Computed values

According to ωB97M-V/C-PCM//B3LYP-D4, neutral aqueous hydrolysis of Si(OH)2F–OSiH3 (a cluster mimicking SiO2) at the Si–O bond (1 further explicit water, in pure water, associative path) (remark: this method missed its lab check; the change with temperature is unreliable) has a log10 k (Eyring, per bond, k in s⁻¹, 80 °C, pure water) of -1.4 and a log10 k (Eyring, per bond, k in s⁻¹, 160 °C, pure water) of -0.4.
According to r2SCAN-D4/SMD//B3LYP-D4, the aqueous cleavage of the In-O bond of [In(OH)3-OSi(OH)3]⁻ (a cluster model of a silicate of In) by HCl (3 further explicit waters, etchant at 1 mol/L, its parts already together, a path on which the metal first binds the new group) (remark: this method missed its lab check; the change with temperature is unreliable; the metal has fewer neighbors than in many solids, so may react far more easily than its film; the metal may hold too few waters; ωB97M-V's barriers on metals are below measured ones; forms with a further bridge, which can be much lower, were left out) has a log10 of the pseudo-first-order Eyring rate constant per bond in s⁻¹ at 80 °C and 1 mol/L preassociated etchant of 9.9.